* ZnBi intermetallic (Pbca): PBEsol density of states within about 0.4 eV of the Fermi level 0.142 states/eV per atom
* In2GaAsP2 (P4mm): r²SCAN density of states within about 0.4 eV of the Fermi level 0.344 states/eV per atom
* IrRhAl2 intermetallic (P4/mmm), Va_Ir^0, supercell of 32 atoms: PBEsol density of states within about 0.4 eV of the Fermi level 0.250 states/eV per atom
* hafnium zirconium titanium nitride (HfZrTiN3) (Imm2): r2SCAN+SOC density of states within about 0.4 eV of the Fermi level 0.382 states/eV per atom
* In2Ga4PSb5 (Pm), P_Ga^0 (site 4 of 4), supercell of 24 atoms: PBEsol density of states within about 0.4 eV of the Fermi level 0.155 states/eV per atom
* Ag9In2Sn intermetallic (P-3m1), Hg_In, doped with 25% mercury: PBEsol density of states within about 0.4 eV of the Fermi level 0.293 states/eV per atom
* Pd2Te2SeS (P3m1), I substituting for Se (site 2 of 2), 1 in 6: PBE+D3(BJ) density of states within about 0.4 eV of the Fermi level 0.483 states/eV per atom
* Ta3Fe intermetallic (Fm-3m): WC density of states within about 0.4 eV of the Fermi level 0.803 states/eV per atom
* NaPd3O4 (Pm-3n), Pb substituting for Na, 1 in 4: WC density of states within about 0.4 eV of the Fermi level 0.373 states/eV per atom
* ordered Zr0.5Ti0.5Si2 (Amm2): LDA density of states within about 0.4 eV of the Fermi level 0.291 states/eV per atom
* Pt4Ni2CuAgAl8 (Imm2): r²SCAN density of states within about 0.4 eV of the Fermi level 0.271 states/eV per atom, energy of mixing from Pt2NiCuAl4 and Pt2NiAgAl4 in the Amm2 structure 7.220 meV/atom
* TiWTa2Ge4Si4 (C222): WC density of states within about 0.4 eV of the Fermi level 0.356 states/eV per atom